[GGA-PBEsol] Cd2Zn8S8TeSe in Pm: shortest center-to-vertex distance in the S coordination polyhedron = 2.297 Å, maximum first-shell bond length around sulfur = 2.520 Å
[GGA-PBEsol] LiFeS2 in C2/m: shortest center-to-vertex distance in the S coordination polyhedron = 2.265 Å, maximum first-shell bond length around sulfur = 2.541 Å
[PBE+D3(BJ)] monoclinic Ga3SeS2 in No. 12: shortest center-to-vertex distance in the S coordination polyhedron = 2.346 Å, maximum first-shell bond length around sulfur = 2.358 Å
[r²SCAN+rVV10] monoclinic ordered GeS0.25Te0.75 in No. 6: shortest center-to-vertex distance in the S coordination polyhedron = 2.440 Å, maximum first-shell bond length around sulfur = 2.547 Å
[r²SCAN] monoclinic ZnCd2SSe2 in No. 8: shortest center-to-vertex distance in the S coordination polyhedron = 2.381 Å, maximum first-shell bond length around sulfur = 2.567 Å
[GGA-PBEsol] monoclinic ZnSiS3 in No. 9: shortest center-to-vertex distance in the S coordination polyhedron = 2.048 Å, maximum first-shell bond length around sulfur = 2.428 Å
[GGA-PBE] monoclinic Cu2AuAsSe3S in No. 8: shortest center-to-vertex distance in the S coordination polyhedron = 2.281 Å, maximum first-shell bond length around sulfur = 2.485 Å
[r²SCAN] monoclinic Ti5TlS8 in No. 12: shortest center-to-vertex distance in the S coordination polyhedron = 2.386 Å, maximum first-shell bond length around sulfur = 2.528 Å
[GGA-PBE] monoclinic ordered ZnS0.75Te0.25 in No. 8: shortest center-to-vertex distance in the S coordination polyhedron = 2.355 Å, maximum first-shell bond length around sulfur = 2.441 Å
[PBE+D3(BJ)] MoSTe in Cm: shortest center-to-vertex distance in the S coordination polyhedron = 2.391 Å, maximum first-shell bond length around sulfur = 2.425 Å